Calculated properties

We ran ωB97M-V//ωB97X-D3(BJ) on the gas-phase dissociation Mn(iPr-amd)⁺ → Mn + iPr-amd⁺ (rearranged) (iPr-amd: N,N'-diisopropylacetamidinato) (remark: not checked against measurements) and found that its dissociation energy at 0 K is 2.34 eV.

When the gas-phase dissociation HfCpBr3⁺ → HfBr3 + Cp⁺ is calculated with ωB97M-V//ωB97X-D3(BJ) (remark: not checked against measurements), the dissociation energy at 0 K is 3.67 eV.

We ran ωB97M-V//ωB97X-D3(BJ) on the gas-phase dissociation FeH2(CO)⁺ (rearranged) → FeH2 + CO⁺ (remark: not checked against measurements) and found that its dissociation energy at 0 K is 8.11 eV.

We ran ωB97M-V//ωB97X-D3(BJ) on the gas-phase dissociation Ga(OEt)⁺ → Ga + OEt⁺ (rearranged) (remark: not checked against measurements) and found that its dissociation energy at 0 K is 1.47 eV.

When the gas-phase dissociation GaCl2(NHtBu)⁺ → GaCl(NHtBu) + Cl⁺ is calculated with ωB97M-V//ωB97X-D3(BJ) (remark: not checked against measurements; the ion is at best metastable), the dissociation energy at 0 K is 8.68 eV.

We ran ωB97M-V//ωB97X-D3(BJ) on bond cleavage in isolated Ru(CO)4(PF3)⁻ giving Ru(CO)3(PF3)⁻ + CO (remark: not checked against measurements) and found that its dissociation energy at 0 K is 0.12 eV.

We ran ωB97M-V//ωB97X-D3(BJ) on C2H4 elimination from gaseous SnCl2(C2H4)⁺ yielding SnCl2⁺ (remark: not checked against measurements) and found that its dissociation energy at 0 K is 1.33 eV.

When bond cleavage in isolated MgCl(OH)⁻ giving MgCl⁻ + OH is calculated with ωB97M-V//ωB97X-D3(BJ) (remark: not checked against measurements), the dissociation energy at 0 K is 3.60 eV.

When the gas-phase dissociation FeI2(CO)2⁺ (rearranged) → FeI2(CO)⁺ (rearranged) + CO is calculated with ωB97M-V//ωB97X-D3(BJ) (remark: not checked against measurements; spin-contaminated), the dissociation energy at 0 K is 0.88 eV.

When the MoHF2⁻ + F dissociation channel of isolated MoHF3⁻ is calculated with ωB97M-V//ωB97X-D3(BJ) (remark: not checked against measurements), the dissociation energy at 0 K is 5.34 eV.

When the gas-phase dissociation WCpH2⁺ → WCpH⁺ + H is calculated with ωB97M-V//ωB97X-D3(BJ) (remark: not checked against measurements), the dissociation energy at 0 K is 2.55 eV.

We ran ωB97M-V//ωB97X-D3(BJ) on NH2 elimination from gaseous SnH(NH2)⁺ yielding SnH⁺ (remark: not checked against measurements) and found that its dissociation energy at 0 K is 1.96 eV.

We ran ωB97M-V//ωB97X-D3(BJ) on the gas-phase dissociation GeCpCl3⁻ → GeCl3⁻ + Cp (remark: not checked against measurements) and found that its dissociation energy at 0 K is 0.12 eV.

We ran ωB97M-V//ωB97X-D3(BJ) on the gas-phase dissociation HCN⁺ → CN + H⁺ (parent molecule: hydrogen cyanide) (remark: not checked against measurements) and found that its dissociation energy at 0 K is 5.72 eV.

We ran ωB97M-V//ωB97X-D3(BJ) on the gas-phase dissociation SnCl3(OEt)⁻ → SnCl2(OEt)⁻ + Cl (remark: not checked against measurements) and found that its dissociation energy at 0 K is 1.99 eV.

When the gas-phase dissociation RuO2H⁺ (rearranged) → RuO2 + H⁺ is calculated with ωB97M-V//ωB97X-D3(BJ) (remark: not checked against measurements; unsure, as CCSD(T) disagrees), the dissociation energy at 0 K is 7.22 eV.